Computed values

When the (112) surface of ScPtCu2 [I4/mmm] is calculated with r2SCAN meta-GGA, the workfunction is 4.2 eV.
We ran r2SCAN meta-GGA on the (041) surface of Sc2Zn2Al [Cmmm] and found that its workfunction is 3.7 eV.
We ran r2SCAN meta-GGA on the (111) surface of cubic LiMg$_{2}$Ga intermetallic [Fm$\bar{3}$m, #225] and found that its workfunction is 2.8 eV.
We ran r2SCAN meta-GGA on the (01$\bar{1}$5) surface of rhombohedral yttrium zinc telluride (Y$_{2}$Zn$_{2}$Te) [R$\bar{3}$m, #166] and found that its workfunction is 3.6 eV.
We ran r2SCAN+rVV10 on Heusler MgPd$_{2}$Sb(110) and found that its workfunction is 4.4 eV.
When the (001) surface of ThCr2Si2C [P4/mmm] is calculated with r2SCAN meta-GGA, the workfunction is 2.9 eV.
When the (170) surface of orthorhombic lanthanum nickel silicide (LaNi$_{2}$Si) [Cmcm, #63] (no spin) is calculated with r2SCAN meta-GGA, the workfunction is 3.5 eV.
We ran r2SCAN meta-GGA on the (112) surface of orthorhombic niobium copper silicide (NbCuSi) [Pnma, #62] and found that its workfunction is 4.7 eV.